DFT results

The (100) surface plane of yttrium iridium boride YIr4B4 [No. 86] was studied in the study of adsorption in HSE06 (starting from r²SCAN's structures), where its adsorption energy of H by HSE06 equals -0.44 eV, its adsorption energy of S by HSE06 equals -1.396 eV and its adsorption energy of H less that of S by HSE06 equals 0.96 eV.